r2SCAN gives Ca₂PtZn (P4/mmm) a DOS(E_F) (with SOC) of 0.54 per eV per atom and a cohesive energy including spin-orbit coupling of 3.26 eV per atom. r2SCAN shifted to the HSE06 gap gives CaGaAlS4 (Cmcm) an E_onset (direct absorption, α = 1/μm) of 3.63 eV, a computed offset of the absorption onset above the band gap of 0.83 eV, an E_onset (direct absorption, α = 10/μm) of 4.69 eV, a direct optical absorption coefficient α at λ = 589 nm of 0.00 per μm and a photovoltaic efficiency limit of a 0.5 μm film from direct optical transitions of 1.1 %. r2SCAN gives Sr4NiSn8 (Pmm2) a Sr 4d PDOS at E_F (states/eV/Sr atom) of 0.42, a Ni 3d PDOS at E_F (states/eV/Ni atom) of 0.47, a Sn 5s PDOS at E_F (states/eV/Sn atom) of 0.062 and a Sn 5p PDOS at E_F (states/eV/Sn atom) of 0.48. r2SCAN predicts that CaCuF₆ (C2/m) (remark: elastically unstable) has a 44 component of the elastic stiffness tensor in Voigt notation of 15.9 GPa, a 55 component of the elastic stiffness tensor in Voigt notation of 32.4 GPa, a 66 component of the elastic stiffness tensor in Voigt notation of 26.1 GPa, a 15 component of the elastic stiffness tensor in Voigt notation of 4.7 GPa, a 25 component of the elastic stiffness tensor in Voigt notation of -5.9 GPa and a 35 component of the elastic stiffness tensor in Voigt notation of 33.5 GPa.